RPBE//r2SCAN+rVV10 run on α-AlF3(01-12) at its fivefold site, reaction Al* + 3 F* + 2 HNMe2(g) → Al vacancy + AlF(NMe2)2(g) + 2 HF(g) at a top Al atom (originally bonded to 5 F), 1.92 nm² cell (remark: r2SCAN+rVV10 missed its lab check on which materials etch) finished: ΔE_rxn per atom removed (overall reaction) = 5.34 eV
r2SCAN+rVV10 run on CaF2 (111), reaction Ca* + 2 F* + CH3COOH(g) → Ca vacancy + CaF(CH3COO)(g) + HF(g) at a top Ca atom (originally bonded to 7 F), simulation cell with a 1.52 nm² cross-section parallel to the surface (remark: this method missed its lab check on which materials etch) finished: ΔE_rxn per atom removed (overall reaction) = 6.13 eV
ωB97M-V//r2SCAN+rVV10 run on fluorinated rutile SnO2(110), with 9.3 F per nm², reaction Sn* + 4 F* + 3 H2(g) → Sn vacancy + SnH3F(g) + 3 HF(g) at a top Sn atom (originally bonded to 5 O and 1 F), 1.29 nm² cell (remark: r2SCAN+rVV10 missed its lab check on which materials etch; sensitive to the slab's thickness) finished: ΔE_rxn per atom removed (overall reaction) = 6.71 eV
rev-vdW-DF2//r2SCAN+rVV10 run on HfF4 (100), reaction Hf* + 4 F* + 2 NH3(g) → Hf vacancy + HfF4(NH3)2(g) at a top Hf atom (originally bonded to 6 F), simulation cell with a 1.52 nm² cross-section parallel to the surface (remark: not checked against measurements) finished: ΔE_rxn per atom removed (overall reaction) = 0.91 eV
rev-vdW-DF2//r2SCAN+rVV10 run on YF3 (010), reaction Y* + 3 F* + 3 Sn(acac)2(g) → Y vacancy + Y(acac)3(g) + 3 SnF(acac)(g) at a top Y atom (originally bonded to 8 F), simulation cell with a 1.66 nm² cross-section parallel to the surface (remark: r2SCAN+rVV10 missed its lab check on which materials etch) finished: ΔE_rxn per atom removed (overall reaction) = 3.69 eV
ωB97M-V//r2SCAN+rVV10 run on fluorinated α-Al2O3(0001) with 10.2 F/nm², reaction Al* + 3 F* + 2 SiH4(g) → Al vacancy + AlH2F(g) + 2 SiH3F(g) at a top Al atom (originally bonded to 3 F and 3 O), rebuilt surface, 1.37 nm² simulation cell (remark: r2SCAN+rVV10 missed its lab check on which materials etch; the starting site has a lower form; the surface has many rebuilt forms, and lower ones may exist) finished: ΔE_rxn per atom removed (overall reaction) = 5.63 eV
RPBE//r2SCAN+rVV10 run on GaF3(01-12) with a single GaF3 unit added, reaction Ga* + 3 F* + 2 HCl(g) → GaFCl2(g) + 2 HF(g) at the added Ga atom (originally bonded to 6 F), simulation cell with a 2.01 nm² cross-section parallel to the surface (remark: r2SCAN+rVV10 missed its lab check on which materials etch) finished: ΔE_rxn per atom removed (overall reaction) = 0.19 eV
ωB97M-V//r2SCAN+rVV10 run on bulk MgO (Fm-3m), etch reaction MgO(s) + 2 HCOOH(g) → Mg(HCOO)2(g) + H2O(g) (remark: only r2SCAN+rVV10 has a lab check's verdict) finished: ΔE_rxn per atom removed (overall reaction) = 1.04 eV
HSE06-D3(BJ)//r2SCAN+rVV10 run on SnF4 (001), reaction Sn* + 4 F* + 2 Ga(NMe2)3(g) → Sn vacancy + SnF2(NMe2)2(g) + 2 GaF(NMe2)2(g) at a top Sn atom (originally bonded to 6 F), simulation cell with a 1.65 nm² cross-section parallel to the surface (remark: r2SCAN+rVV10 missed its lab check on which materials etch) finished: ΔE_rxn per atom removed (overall reaction) = 3.35 eV
ωB97M-V//r2SCAN+rVV10 run on crystalline LiF (Fm-3m), etch reaction LiF(s) + HI(g) → LiI(g) + HF(g) (remark: only r2SCAN+rVV10 has a lab check's verdict) finished: ΔE_rxn per atom removed (overall reaction) = 2.42 eV
r2SCAN+rVV10 run on Mo(110) with a single adatom, reaction Mo* + 5 CO(g) → Mo(CO)5(g) at the added Mo atom (originally bonded to 4 Mo), simulation cell with a 1.75 nm² cross-section parallel to the surface (remark: not checked against measurements) finished: ΔE_rxn per atom removed (overall reaction) = -4.35 eV
HSE06-D3(BJ)//r2SCAN+rVV10 run on HfF4 (100), reaction Hf* + 4 F* + THF(g) → Hf vacancy + HfF4(THF)(g) at a top Hf atom (originally bonded to 6 F), simulation cell with a 1.52 nm² cross-section parallel to the surface (remark: not checked against measurements) finished: ΔE_rxn per atom removed (overall reaction) = 2.26 eV
HSE06-D3(BJ)//r2SCAN+rVV10 run on crystalline ZnCl2 (Pna21), etch reaction ZnCl2(s) + 2 THF(g) → ZnCl2(THF)2(g) (remark: only r2SCAN+rVV10 has a lab check's verdict) finished: ΔE_rxn per atom removed (overall reaction) = 0.11 eV
rev-vdW-DF2//r2SCAN+rVV10 run on fluorinated β-Ga2O3 (010) surface with an F coverage of 11.6 nm⁻², reaction Ga* + 3 F* + 2 HCOOH(g) → Ga vacancy + GaF(HCOO)2(g) + 2 HF(g) at a top Ga atom (originally bonded to 3 F and 2 O), simulation cell with a 1.37 nm² cross-section parallel to the surface (remark: r2SCAN+rVV10 missed its lab check on which materials etch; the surface is metastable, as it has a lower form) finished: ΔE_rxn per atom removed (overall reaction) = 3.51 eV
r2SCAN+rVV10 run on Co(0001) with an adatom, reaction Co* + 2 HCl(g) + TMEDA(g) → CoCl2(TMEDA)(g) + H2(g) (TMEDA = tetramethylethylenediamine) at the added Co atom (originally bonded to 3 Co), 1.31 nm² cell (remark: not checked against measurements) finished: ΔE_rxn per atom removed (overall reaction) = -2.32 eV
HSE06-D3(BJ)//r2SCAN+rVV10 run on amorphous-phase AlOF, reaction Al* + 3 F* + CH3OH(g) → Al vacancy + AlF2(OCH3)(g) + HF(g) at a top Al atom (originally bonded to 4 F and 2 O), rebuilt surface, 1.39 nm² simulation cell (remark: r2SCAN+rVV10 missed its lab check on which materials etch; one site of one small amorphous model) finished: ΔE_rxn per atom removed (overall reaction) = 5.73 eV
ωB97M-V//r2SCAN+rVV10 run on fluorinated bixbyite Y2O3(111), F areal density 3.1 × 10¹⁴ cm⁻², reaction Y* + 3 F* + Al(CH3)3(g) → Y vacancy + YF2(CH3)(g) + AlF(CH3)2(g) at a top Y atom (originally bonded to 3 O and 3 F), simulation cell with a 1.94 nm² cross-section parallel to the surface (remark: r2SCAN+rVV10 missed its lab check on which materials etch) finished: ΔE_rxn per atom removed (overall reaction) = 9.59 eV
RPBE//r2SCAN+rVV10 run on InF3 (01-12), reaction In* + 3 F* + 2 H2(g) → In vacancy + InH2F(g) + 2 HF(g) at a top In atom (originally bonded to 6 F), simulation cell with a 1.17 nm² cross-section parallel to the surface (remark: r2SCAN+rVV10 missed its lab check on which materials etch) finished: ΔE_rxn per atom removed (overall reaction) = 3.80 eV
ωB97M-V//r2SCAN+rVV10 run on bulk ZnF2 (P42/mnm), etch reaction ZnF2(s) + 2 CH3OH(g) → Zn(OCH3)2(g) + 2 HF(g) (remark: only r2SCAN+rVV10 has a lab check's verdict) finished: ΔE_rxn per atom removed (overall reaction) = 3.55 eV
RPBE//r2SCAN+rVV10 run on crystalline MgCl2 (R-3m), etch reaction MgCl2(s) + H2(g) → MgHCl(g) + HCl(g) (remark: only r2SCAN+rVV10 has a lab check's verdict) finished: ΔE_rxn per atom removed (overall reaction) = 3.25 eV
ωB97M-V//r2SCAN+rVV10 run on β-ZrF4(100), reaction Zr* + 4 F* + CH3CN(g) → Zr vacancy + ZrF4(CH3CN)(g) at a top Zr atom (originally bonded to 6 F), 1.54 nm² cell (remark: not checked against measurements) finished: ΔE_rxn per atom removed (overall reaction) = 2.70 eV
RPBE//r2SCAN+rVV10 run on amorphous-phase HfOF2, reaction Hf* + 4 F* + 2 SiCl4(g) → Hf vacancy + HfF2Cl2(g) + 2 SiFCl3(g) at a top Hf atom (originally bonded to 6 F), simulation cell with a 1.39 nm² cross-section parallel to the surface (remark: r2SCAN+rVV10 missed its lab check on which materials etch; one site of one small amorphous model) finished: ΔE_rxn per atom removed (overall reaction) = 0.27 eV
r2SCAN+rVV10 run on LaF3 (0001), reaction La* + 3 F* + PMe3(g) → La vacancy + LaF3(PMe3)(g) at a top La atom (originally bonded to 9 F), simulation cell with a 1.33 nm² cross-section parallel to the surface (remark: not checked against measurements) finished: ΔE_rxn per atom removed (overall reaction) = 5.42 eV
RPBE//r2SCAN+rVV10 run on amorphous HfO2 with 6.7 F per nm², reaction Hf* + 4 F* + 4 CH4(g) → Hf vacancy + Hf(CH3)4(g) + 4 HF(g) at a top Hf atom (originally bonded to 5 F and 1 O), 1.19 nm² cell (remark: r2SCAN+rVV10 missed its lab check on which materials etch; one patch of a glass that a learned potential made; the surface is metastable, as it has a lower form) finished: ΔE_rxn per atom removed (overall reaction) = 11.08 eV
ωB97M-V//r2SCAN+rVV10 run on ScF3(100) surface at its five-coordinated site, reaction Sc* + 3 F* + 3 HCl(g) → Sc vacancy + ScCl3(g) + 3 HF(g) at a top Sc atom (originally bonded to 5 F), simulation cell with a 1.62 nm² cross-section parallel to the surface (remark: r2SCAN+rVV10 missed its lab check on which materials etch; the vacancy's form may be peculiar to r2SCAN+rVV10) finished: ΔE_rxn per atom removed (overall reaction) = 5.86 eV
rev-vdW-DF2//r2SCAN+rVV10 run on crystalline AgCl (Fm-3m), etch reaction AgCl(s) + CF3COOH(g) → Ag(CF3COO)(g) + HCl(g) (remark: only r2SCAN+rVV10 has a lab check's verdict) finished: ΔE_rxn per atom removed (overall reaction) = 2.51 eV
ωB97M-V//r2SCAN+rVV10 run on bare TiO2 anatase (101), reaction Ti* + 4 Hacac(g) → Ti vacancy holding 4 H + Ti(acac)4(g) at a top Ti atom (originally bonded to 5 O), simulation cell with a 1.55 nm² cross-section parallel to the surface (remark: r2SCAN+rVV10 missed its lab check on which materials etch) finished: ΔE_rxn per atom removed (overall reaction) = -0.78 eV
RPBE//r2SCAN+rVV10 run on bulk Cu (Fm-3m), etch reaction Cu(s) + CH3COOH(g) → Cu(CH3COO)(g) + 0.5 H2(g) (remark: only r2SCAN+rVV10 has a lab check's verdict) finished: ΔE_rxn per atom removed (overall reaction) = 2.42 eV
ωB97M-V//r2SCAN+rVV10 run on fluorinated wz-ZnO(10-10), 11.9 F nm⁻², reaction Zn* + 2 F* + 2 THF(g) → Zn vacancy + ZnF2(THF)2(g) at a top Zn atom (originally bonded to 4 F and 1 O), simulation cell with a 1.34 nm² cross-section parallel to the surface (remark: not checked against measurements; the surface is metastable, as it has a lower form) finished: ΔE_rxn per atom removed (overall reaction) = 1.02 eV
r2SCAN+rVV10 run on MgF2(110), reaction Mg* + 2 F* + 2 Sn(acac)2(g) → Mg vacancy + Mg(acac)2(g) + 2 SnF(acac)(g) at a top Mg atom (originally bonded to 5 F), 1.58 nm² cell (remark: this method missed its lab check on which materials etch) finished: ΔE_rxn per atom removed (overall reaction) = 4.16 eV
ωB97M-V//r2SCAN+rVV10 run on crystalline NiCl2 (R-3m), etch reaction NiCl2(s) + CNCH3(g) → NiCl2(CNCH3)(g) (remark: only r2SCAN+rVV10 has a lab check's verdict; another spin state is close in energy) finished: ΔE_rxn per atom removed (overall reaction) = 1.51 eV